LaAu3C3 (#10); r2SCAN; density 9.46 g/cm^3; energy above the convex hull of competing phases 599 meV per atom; atomisation energy per atom 5.14 eV/atom; density of states at the Fermi energy 0.19 per eV per atom
Fe2Al9(110) surface (#14); r2SCAN; specific surface energy 1.31 J/m^2
Sc2Cr3S12 (#12); r2SCAN; energy gain ΔE of the spin-spiral (SS) state vs. the lowest collinear state 0.0 meV per magnetic atom; magnitude of the spin-spiral wave vector q 0 ° per nm; deviation from collinearity of the nearest mutually rotated spins in the spin spiral 0.00 °
LaCo2As3 (#57); r2SCAN+rVV10 (remark: the magnetic order is undecided); net spin moment 0.19 μB/atom